## the transition state of the gas-phase reaction Al(CH3)3 + HOSiH2OSiH2OH → Al(OSiH2OSiH2OH)(CH3)2 + CH4, singlet path; path: proton relay through the neighboring OH; second reactant: a molecular model of a pair of neighbouring silanols; surface modeled: silica
ωB97X-D3(BJ) results
imaginary frequency magnitude: 1170 cm^-1
r_Al–H (extra reactant–reactant bond): 1.82 Å
order of the additional aluminum-hydrogen bond between the two reacting species from Mayer analysis: 0.15
r_C–H (extra reactant–reactant bond): 1.53 Å
order of the additional carbon-hydrogen bond between the two reacting species from Mayer analysis: 0.35
Hirshfeld fragment charge (first reactant): 0.00 e

## abstraction transition state of RuCl₂(CO)₃(g) + H(g) → RuCl(CO)₃(g) + HCl(g), on the S = 1/2 spin surface
ωB97X-D3(BJ) results
imaginary frequency magnitude: 618 cm^-1
r_Ru–H (extra reactant–reactant bond): 1.62 Å
order of the additional ruthenium-hydrogen bond between the two reacting species from Mayer analysis: 0.61
Hirshfeld fragment charge (first reactant): -0.03 e
net spin population (α − β) on the first reactant moiety: 1.00

## transition state of the gas-phase abstraction Ru(C6H6)(chd) + CH3 → Ru(cyclo[CH2CHCHCHCHCH])(C6H6) + CH4, doublet path; chd: 1,3-cyclohexadiene
ωB97X-D3(BJ) results
imaginary frequency magnitude: 1542 cm^-1
Hirshfeld fragment charge (first reactant): 0.04 e
net spin population (α − β) on the first reactant moiety: 0.46

## transition state of the gas-phase protolysis Ir(acac)(cod) + N2H4 → Ir(NH2NH)(cod) + Hacac, singlet path; Hacac: acetylacetone (enol), acac: acetylacetonate, cod: 1,5-cyclooctadiene
ωB97X-D3(BJ) results
imaginary frequency magnitude: 130 cm^-1
r_Ir–H (extra reactant–reactant bond): 2.16 Å
order of the additional iridium-hydrogen bond between the two reacting species from Mayer analysis: 0.19
Hirshfeld fragment charge (first reactant): 0.06 e

## transition state for WF$_{6}$ + Si(OCH$_{3}$)(OSiH$_{3}$)$_{3}$ → W(OSi(OSiH$_{3}$)$_{3}$)F$_{5}$ + CH$_{3}$F in the gas phase, singlet path; second reactant: a molecular model of a methoxy group; surface modeled: silica
ωB97X-D3(BJ) results
imaginary frequency magnitude: 580 cm^-1
Hirshfeld fragment charge (first reactant): -0.17 e

## activated complex of the insertion MoO$_{2}$I$_{2}$(g) + SiCl$_{2}$(g) → MoO$_{2}$(SiCl$_{2}$I)I(g), singlet path, step 2 of 2
ωB97X-D3(BJ) results
imaginary frequency magnitude: 84 cm^-1
Hirshfeld fragment charge (first reactant): 0.00 e

## transition state of the gas-phase oxygen transfer Co(CO)3 + N2O → CoO(CO)3 + N2, doublet path, step 1 of 2
ωB97X-D3(BJ) results
remark: spin-contaminated
imaginary frequency magnitude: 353 cm^-1
r_Co–N (extra reactant–reactant bond): 2.40 Å
order of the additional cobalt-nitrogen bond between the two reacting species from Mayer analysis: 0.25
Hirshfeld fragment charge (first reactant): 0.42 e
net spin population (α − β) on the first reactant moiety: 1.76

## gas-phase protonolysis TS for SiH$_{4}$ + HI → SiH$_{3}$I + H$_{2}$, singlet path
ωB97X-D3(BJ) results
imaginary frequency magnitude: 824 cm^-1
r_Si–H (extra reactant–reactant bond): 1.80 Å
order of the additional silicon-hydrogen bond between the two reacting species from Mayer analysis: 0.25
Hirshfeld fragment charge (first reactant): 0.25 e

## NiCl$_{2}$ + CH$_{3}$ → NiCl + CH$_{3}$Cl TS (abstraction, gas phase), doublet path, step 1 of 2
ωB97X-D3(BJ) results
imaginary frequency magnitude: 402 cm^-1
r_Ni–C (extra reactant–reactant bond): 2.18 Å
order of the additional nickel-carbon bond between the two reacting species from Mayer analysis: 0.45
Hirshfeld fragment charge (first reactant): -0.21 e
net spin population (α − β) on the first reactant moiety: 1.09

## the transition state of the gas-phase reaction Hf(CH3)2Cp2 + cyclo[CH2SiH2CH2SiH2] → Hf(CH2SiH2CH2SiH2(cyclo[CHCHCHCHCH]))(CH3)2Cp, singlet path; second reactant: a molecular model of a carbosilane ring of two Si; surface modeled: a low-k organosilicate
ωB97X-D3(BJ) results
remark: another of the model's groups binds in the highest saddle, which may lie too low
imaginary frequency magnitude: 149 cm^-1
r_Hf–Si (extra reactant–reactant bond): 2.91 Å
order of the additional hafnium-silicon bond between the two reacting species from Mayer analysis: 0.30
r_Hf–H (extra reactant–reactant bond): 2.14 Å
order of the additional hafnium-hydrogen bond between the two reacting species from Mayer analysis: 0.21
r_C–Si (extra reactant–reactant bond): 2.45 Å

## transition structure for the gas-phase addition of C$_{6}$H$_{5}$NH$_{2}$ to the OSiH$_{2}$OSiH$_{2}$ ring to form C$_{6}$H$_{5}$NHSiH$_{2}$OSiH$_{2}$OH, singlet path; second reactant: a molecular model of a siloxane ring of two Si; surface modeled: silica
ωB97X-D3(BJ) results
imaginary frequency magnitude: 224 cm^-1
Hirshfeld fragment charge (first reactant): 0.37 e

## activated complex through which NH$_{3}$ oxidatively adds to Ru(CO)$_{3}$ in the gas phase to yield RuH(NH$_{2}$)(CO)$_{3}$, singlet path
ωB97X-D3(BJ) results
imaginary frequency magnitude: 1181 cm^-1
Hirshfeld fragment charge (first reactant): 0.08 e

## saddle point for the gas-phase NbBr$_{5}$ + H → NbBr$_{4}$ + HBr abstraction reaction, doublet path
ωB97X-D3(BJ) results
imaginary frequency magnitude: 643 cm^-1
Hirshfeld fragment charge (first reactant): -0.01 e
net spin population (α − β) on the first reactant moiety: 0.26

## TS of the ligand exchange RhCl₃(g) + BH₃(g) → RhHCl₂(g) + BH₂Cl(g), spin multiplicity 1, reaction step 1/2
ωB97X-D3(BJ) results
imaginary frequency magnitude: 66 cm^-1
r_Rh–B (extra reactant–reactant bond): 2.03 Å
order of the additional rhodium-boron bond between the two reacting species from Mayer analysis: 0.50
r_Rh–H (extra reactant–reactant bond): 1.87 Å
order of the additional rhodium-hydrogen bond between the two reacting species from Mayer analysis: 0.24
Hirshfeld fragment charge (first reactant): 0.02 e

## Si(CH$_{3}$)$_{4}$ + Si$_{2}$H$_{6}$ → CH$_{3}$Si(CH$_{3}$)$_{2}$SiH$_{3}$ + SiH$_{3}$CH$_{3}$ silylation transition state in the gas phase, singlet path
ωB97X-D3(BJ) results
imaginary frequency magnitude: 378 cm^-1
r(Si–Si) for the extra bond between the two reactant fragments: 2.67 Å
Mayer bond order for the extra Si-Si bond linking the two reactants: 0.34
Hirshfeld fragment charge (first reactant): 0.21 e

## the transition state of the gas-phase addition WO2Cl2 + SiH4 → WO(SiH3)(OH)Cl2, singlet path
ωB97X-D3(BJ) results
imaginary frequency magnitude: 1434 cm^-1
r_W–H (extra reactant–reactant bond): 1.87 Å
order of the additional tungsten-hydrogen bond between the two reacting species from Mayer analysis: 0.23
Hirshfeld fragment charge (first reactant): -0.13 e

## TS of the ligand exchange MoOF$_{4}$(g) + AlH$_{3}$(g) → MoH(O)F$_{3}$(g) + AlH$_{2}$F(g), singlet path, step 2 of 2
ωB97X-D3(BJ) results
imaginary frequency magnitude: 187 cm^-1
r_Mo–Al (extra reactant–reactant bond): 3.06 Å
order of the additional molybdenum-aluminum bond between the two reacting species from Mayer analysis: 0.12
Hirshfeld fragment charge (first reactant): -0.10 e

## the transition state of the gas-phase oxidative addition Co(CO)3 + CH3CH2I → Co(C2H5)I(CO)3, doublet path
ωB97X-D3(BJ) results
imaginary frequency magnitude: 374 cm^-1
Hirshfeld fragment charge (first reactant): -0.05 e
net spin population (α − β) on the first reactant moiety: 0.61

## the transition state of the gas-phase silylation MoOCl3 + Si2H6 → MoO(SiH3)Cl2 + SiH3Cl, doublet path
ωB97X-D3(BJ) results
imaginary frequency magnitude: 205 cm^-1
r_Mo–Si (extra reactant–reactant bond): 2.90 Å
order of the additional molybdenum-silicon bond between the two reacting species from Mayer analysis: 0.30
Hirshfeld fragment charge (first reactant): -0.12 e
net spin population (α − β) on the first reactant moiety: 0.98

## the transition state of the gas-phase addition WOCl4 + SiH2Cl2 → W(SiH2ClO)Cl5, singlet path
ωB97X-D3(BJ) results
imaginary frequency magnitude: 168 cm^-1
Hirshfeld fragment charge (first reactant): 0.00 e

## gas-phase protonolysis TS for GeH$_{4}$ + HI → GeH$_{3}$I + H$_{2}$, singlet path
ωB97X-D3(BJ) results
imaginary frequency magnitude: 906 cm^-1
r_Ge–H (extra reactant–reactant bond): 1.93 Å
order of the additional germanium-hydrogen bond between the two reacting species from Mayer analysis: 0.22
Hirshfeld fragment charge (first reactant): 0.34 e

## the transition state of the gas-phase reaction MoO2Br2 + cyclo[NHSiH2NHSiH2] → MoO2(cyclo[NSiH2NHSiH2])Br + HBr, singlet path; second reactant: a molecular model of a silazane ring of two Si; surface modeled: silicon nitride
ωB97X-D3(BJ) results
imaginary frequency magnitude: 724 cm^-1
Hirshfeld fragment charge (first reactant): -0.12 e

## the transition state of the gas-phase silylation NbCl5 + SiHCl3 → Nb(SiCl3)Cl4 + HCl, singlet path
ωB97X-D3(BJ) results
imaginary frequency magnitude: 386 cm^-1
r_Nb–Cl (extra reactant–reactant bond): 3.05 Å
order of the additional niobium-chlorine bond between the two reacting species from Mayer analysis: 0.23
r_Nb–H (extra reactant–reactant bond): 2.10 Å
order of the additional niobium-hydrogen bond between the two reacting species from Mayer analysis: 0.14
Hirshfeld fragment charge (first reactant): -0.04 e

## transition structure for the gas-phase addition of MoOF$_{4}$ to the OSiH$_{2}$OSiH$_{2}$ ring to form MoO(OSiH$_{2}$OSiH$_{2}$F)F$_{3}$, singlet path; second reactant: a molecular model of a siloxane ring of two Si; surface modeled: silica
ωB97X-D3(BJ) results
imaginary frequency magnitude: 165 cm^-1
Hirshfeld fragment charge (first reactant): 0.08 e

## transition state of the gas-phase ligand exchange Ru(C2H5)Cp(CO)2 + AlH3 → RuHCp(CO)2 + AlH2(C2H5), singlet path
ωB97X-D3(BJ) results
imaginary frequency magnitude: 453 cm^-1
r_Ru–Al (extra reactant–reactant bond): 2.93 Å
order of the additional ruthenium-aluminum bond between the two reacting species from Mayer analysis: 0.24
Hirshfeld fragment charge (first reactant): 0.39 e

## the transition state of the gas-phase reaction Hf(CH3O)3Cp + SiH3NHSiH3 → Hf(N(SiH3)2)(CH3O)2Cp + CH3OH, singlet path; second reactant: a molecular model of an imide bridge; surface modeled: silicon nitride
ωB97X-D3(BJ) results
imaginary frequency magnitude: 1034 cm^-1
Hirshfeld fragment charge (first reactant): 0.09 e

## TS of the ligand exchange SnCl$_{4}$(g) + Al(C$_{2}$H$_{5}$)$_{3}$(g) → Sn(C$_{2}$H$_{5}$)Cl$_{3}$(g) + Al(C$_{2}$H$_{5}$)$_{2}$Cl(g), singlet path
ωB97X-D3(BJ) results
imaginary frequency magnitude: 68 cm^-1
Hirshfeld fragment charge (first reactant): 0.17 e

## the transition state of the gas-phase reaction Hf(CH3O)3Cp + Si(OH)(NH2)3 → Hf(OSi(NH2)3)(CH3O)2Cp + CH3OH, singlet path; second reactant: a molecular model of a silanol on nitride; surface modeled: silicon nitride
ωB97X-D3(BJ) results
imaginary frequency magnitude: 724 cm^-1
Hirshfeld fragment charge (first reactant): 0.02 e

## TS of the ligand exchange WOF$_{4}$(g) + Si$_{2}$H$_{6}$(g) → WH(O)F$_{3}$(g) + SiH$_{3}$SiH$_{2}$F(g), singlet path
ωB97X-V results
imaginary frequency magnitude: 210 cm^-1
r_W–Si (extra reactant–reactant bond): 3.06 Å
order of the additional tungsten-silicon bond between the two reacting species from Mayer analysis: 0.17
Hirshfeld fragment charge (first reactant): -0.06 e

## the transition state of the gas-phase reaction MoOF4 + SiH3OH → MoO(OSiH3)F3 + HF, singlet path; second reactant: a molecular model of a lone silanol, in its smallest model; surface modeled: silica
ωB97X-D3(BJ) results
imaginary frequency magnitude: 696 cm^-1
Hirshfeld fragment charge (first reactant): -0.06 e

## transition state of the gas-phase abstraction Ir(acac)(CO)2 + H → Ir(CH3C(O)CHC(CH2)O)(CO)2 + H2, doublet path; acac: acetylacetonate
ωB97X-D3(BJ) results
imaginary frequency magnitude: 1494 cm^-1
Hirshfeld fragment charge (first reactant): 0.00 e
net spin population (α − β) on the first reactant moiety: 0.54

## transition state of the gas-phase silylation Rh(acac)(cod) + SiH4 → Rh(SiH3)(cod) + Hacac, singlet path, step 1 of 2; Hacac: acetylacetone (enol), acac: acetylacetonate, cod: 1,5-cyclooctadiene
ωB97X-D3(BJ) results
imaginary frequency magnitude: 69 cm^-1
r_Rh–H (extra reactant–reactant bond): 1.79 Å
order of the additional rhodium-hydrogen bond between the two reacting species from Mayer analysis: 0.30
Hirshfeld fragment charge (first reactant): 0.08 e